Calculated properties

Task: estimate the rVV10 result for orthorhombic Sn₃CdO₄ [Amm2] ((001) plane strained biaxially by -1%).
Answer: volume 18 Å^3/atom

Task: estimate the r2SCAN+D3(BJ)-ATM result for rhombohedral IrAgS₂ [R3m] (remark: doubtful).
Answer: average high-frequency dielectric constant 15.48 and polarization-averaged long-wavelength refractive index 3.935

Q: What does optB88-vdW give for orthorhombic NiZr₃O [Cmcm] ((010) in-plane biaxial strain of +1.5%, no out-of-plane cell relaxation)?
A: The computed E_gap is 0.0 eV.

Q: What does DFT-PBEsol give for tetragonal CaRbH₂F [P4/mmm] (+0.8% uniaxial deformation along [100]) (remark: without LO-TO splitting)?
A: The highest Γ-point phonon frequency is 1138 cm⁻¹.

Q: What does DFT (r2SCAN) give for trigonal RuInLiH₆ [P312]?
A: The ρ_calc is 4.271 g/cm^3, the average distance from each atom to its closest neighbor is 1.774 Å, the length of lattice vector a is 4.651 Å, the lattice parameter c is 4.749 Å and the avg. NN distance at the Li site (6 neighbors) is 2.034 Å.

Q: What does r2SCAN+D3(BJ) give for tetragonal AlMg₂NaS₄ [I4̄2m] ((100) in-plane biaxial strain of +2.4%, no out-of-plane cell relaxation) (remark: without LO-TO splitting)?
A: The highest Γ-point phonon frequency is 429 cm⁻¹.

Q: What does PBEsol+SOC give for orthorhombic Pt₅Mn [Cmmm]?
A: The electronic density of states near the Fermi level (within about 0.2 eV) is 1.045 states/eV per atom, the maximum spin magnetic moment on a single atom is 3.699 Bohr magnetons and the maximum absolute site-resolved orbital moment m_orb is 0.031 Bohr magnetons.

Q: What does hybrid DFT (HSE06) give for tetragonal Au₅AgPt₂ [I4/mmm]?
A: The electronic density of states near the Fermi level (within about 0.4 eV) is 0.286 states/eV per atom, the max. Γ phonon freq. (computed cell) is 168.7 cm⁻¹ and the ΔE_mix vs. Pm3̄m PtAg₃ and Pm3̄m PtAu₃ is -18.26 meV per atom.

Q: What does DFT (r2SCAN) give for SrGeAs2O8 [C2/m] (on the lattice of BaGeAs2O8)?
A: The average high-frequency dielectric constant is 3.047 and the polarization-averaged long-wavelength refractive index is 1.746.

Task: estimate the hybrid DFT (HSE06) result for Ti2SiSn [I-4m2].
Answer: Debye temperature (elastic) 446.2 K

Task: estimate the hybrid DFT (HSE06) result for CsCuSe [Cmcm] (+1.2% uniaxial strain along [100]).
Answer: lowest zone-centre optic mode frequency (negative when imaginary) 22.60 cm⁻¹

Task: estimate the hybrid DFT (HSE06) result for hexagonal CdMgBa [P6̄m2].
Answer: volume 36 Å^3/atom

Task: estimate the hybrid DFT (HSE06) result for orthorhombic Cu₄CoFeTa₂ [Cmmm].
Answer: volume 13 Å^3/atom

Task: estimate the HISS result for monoclinic Li₃NaB₂F₁₀ [C2/m] ((001) in-plane biaxial strain of +1%, no out-of-plane cell relaxation) (remark: without LO-TO splitting).
Answer: highest Γ-point phonon frequency 1131 cm⁻¹

Q: What does WC give for hexagonal Au₃V₃Nb [P6mm] (remark: not the ground state; doubtful)?
A: The electronic density of states near the Fermi level (within about 0.4 eV) is 1.302 states/eV per atom.

Task: estimate the BEEF-vdW result for monoclinic AgCaO₂ [C2/m].
Answer: formation enthalpy -1.6 eV atom⁻¹

Q: What does DFT-PBEsol give for orthorhombic AlFe₂Zr₂ [Immm] (+3% uniaxial deformation along [100]) (remark: without LO-TO splitting)?
A: The highest Γ-point phonon frequency is 331 cm⁻¹.

Task: estimate the DFT (LDA) result for trigonal MoNbHfN₃ [P312] (remark: doubtful: it includes the strain energy of another functional's geometry).
Answer: formation enthalpy -1.6 eV atom⁻¹

Q: What does HSE06+D3(BJ) give for trigonal GaIn₂TeSe₂ [P3m1] (-1.6% uniaxial deformation along [112̄0])?
A: The computed minimum vertical band gap is 0.750 eV.

Q: What does PET-MAD-S 1.6 (machine-learned potential) give for LaAuZn2Sn [I4mm]?
A: The isotropic shear modulus μ (Hill approximation) is 25.08 GPa, the polycrystalline Young's modulus (Hill) is 68.21 GPa, the single-crystal elastic constant C11 is 110.6 GPa, the single-crystal elastic constant C12 is 57.37 GPa, the single-crystal elastic constant C13 is 72.88 GPa and the single-crystal elastic constant C33 is 103.3 GPa.

Q: What does TASK give for Ca2VO3 [C2/m]?
A: The maximum spin magnetic moment on a single atom is 2.625 Bohr magnetons.

Task: estimate the DFT (r2SCAN) result for CdHgZn5S7 [R3m].
Answer: ρ_calc 4.839 g/cm^3, average distance from each atom to its closest neighbor 2.356 Å, length of lattice vector a 3.895 Å, lattice parameter c 67.74 Å and avg. NN distance at the S site (4 neighbors) 2.400 Å

Q: What does DFT (LDA) give for tetragonal MnAu₂GeSe₄ [I4̄2m]?
A: The electronic density of states near the Fermi level (within about 0.4 eV) is 0.275 states/eV per atom, the degree of spin polarisation around E_F is 13.37 % and the maximum spin magnetic moment on a single atom is 3.977 Bohr magnetons.

Task: estimate the DFT (r2SCAN) result for rhombohedral InSbO₃ [R3m] (P = 1.5 GPa).
Answer: volume 15 Å^3/atom

Q: What does mBEEF give for CsKRbLaI6 [R3]?
A: The volume is 56 Å^3/atom.

Task: estimate the PET-OMat-S (machine-learned potential) result for TiNbMo2 [Pm].
Answer: bulk modulus B_0 186 GPa

Q: What does PET-MAD-S 1.6 (machine-learned potential) give for rhombohedral AlBN₂ [R3m] (P = 1.5 GPa)?
A: The volume is 8 Å^3/atom.

Q: What does MACE-MPA-0 (machine-learned potential) give for monoclinic In₆Zn₃Hf₂La [C2/m]?
A: The volume is 22 Å^3/atom.

Q: What does SevenNet-0 (machine-learned potential) give for tetragonal PbCdSe₂ [P4/mmm] (remark: without LO-TO splitting)?
A: The highest Γ-point phonon frequency is 103 cm⁻¹.

Task: estimate the PBEsol0+SOC result for tetragonal Hg₄SSeTe₂ [I4̄2m] (uniaxial strain ∥ [110]: +2.4%, transverse dimensions constant).
Answer: elastic strain energy 4.631 meV per atom and uniaxial stress (tension positive) 1.986 GPa

Task: estimate the DFT (r2SCAN) result for wurtzite-stannite CdCu₂SiS₄ (+0.75% uniaxial deformation along [010]).
Answer: d_max from Cu to its first coordination shell 2.324 Å and mean transverse normal strain -0.221 %

Q: What does hybrid DFT (HSE06) give for CoGaS [Pmn21]?
A: The isotropic shear modulus μ (Hill approximation) is 74.20 GPa, the polycrystalline Young's modulus (Hill) is 182.9 GPa, the Voigt-Reuss-Hill Poisson ratio ν_VRH is 0.233, the v_L (polycrystal) is 5.819 km/s, the v_t (polycrystal) is 3.434 km/s and the Debye temperature (elastic) is 468.5 K.